Ni2BiSr5O10 (space group I4/mmm, No. 139) by HSE -> calculated band gap 0.00 eV
U3CaBa4O12 (space group C2/m, No. 12) by r2SCAN+U -> electron density-of-states effective mass 4.7 m_0, effective DOS N_c (T = 300 K) 2.6e+20 cm^-3, E(next same-spin CB) − E(lowest CB) 0.00 eV, separation between the spin-up and spin-down conduction band minima 0.36 eV, valence-band hole effective mass 30 m_0, m*_DOS,h 9.1 m_0
ZnPtBaGe2 (space group I-4m2, No. 119) by r²SCAN -> number of electrons in occupied 4s states per Ge atom 1.7, germanium 4s band centre (filled states only, Fermi level at zero) -8.48 eV, number of electrons in occupied 4p states per Ge atom 3.4, germanium 4p band centre (filled states only, Fermi level at zero) -2.88 eV
Ag5Mg7La (space group Imm2, No. 44) by r²SCAN -> imaginary part of the interband dielectric function at 0.5 eV 160, imaginary part of the interband dielectric function at 0.75 eV 75, imaginary part of the interband dielectric function at 1 eV 37, imaginary part of the interband dielectric function at 1.25 eV 23, imaginary part of the interband dielectric function at 1.5 eV 16, imaginary part of the interband dielectric function at 2 eV 11
Sc3ZnGa3 (space group C2/m) by r²SCAN -> volume magnetization μ_0M 0.053 T, spin polarization P at the Fermi energy 16 %
C13H16N4PtS4 (space group P-1) by r2SCAN+rVV10 -> average Bader charge of N -1.26 e, average Bader charge of H 0.05 e, average Bader charge of Pt 0.28 e, average Bader charge of C 0.29 e, average Bader charge of S 0.03 e
Zn3Ni6Mn (space group P2_1/m, No. 11) by r²SCAN -> E_form -0.19 eV/atom
Ga4AgPd (space group Fddd, No. 70) by r²SCAN -> volume per atom 17.7 Å3/atom
SnZn2La2 (space group P4/mbm, No. 127) by r²SCAN -> principal component of the electric field gradient at the lanthanum site 4.88 ×10²¹ V/m², La quadrupolar asymmetry parameter η_Q 0.19, La quadrupolar coupling constant C_Q (absolute value) 24.3 MHz, highest La NQR frequency 5.19 MHz, principal component of the electric field gradient at the zinc site -4.20 ×10²¹ V/m², Zn quadrupolar asymmetry parameter η_Q 0.77
InRbSe2 (space group C2/c, No. 15) by r2SCAN+rVV10 -> CBM effective mass 0.25 m_0
AgBr3 (space group R-3m, No. 166) by r2SCAN+rVV10 shifted to the HSE06 gap -> ordinary refractive index at 589 nm 2.04, n_c(589 nm) 4.62
UMn2Si2 (space group I4/mmm) by r²SCAN -> theoretical density 8.07 g cm⁻³
Ir2CaGe2 (space group I4/mmm, No. 139) by r²SCAN -> volume per atom 17.9 Å3/atom
Hf2S (space group P-3m1, No. 164) by r²SCAN -> worst-axis ρ_0λ 31.7 ×10⁻¹⁶ Ω m²
SnGaCa2 (space group Amm2, No. 38) by r²SCAN -> optical absorption per unit volume of a small spherical particle in water between 400 and 700 nm 15 μm²/μm³, optical absorption per unit volume of a small spherical particle in water between 700 and 1350 nm 5.0 μm²/μm³
Y3CuAg (space group Cmcm) by r²SCAN -> bulk modulus 62 GPa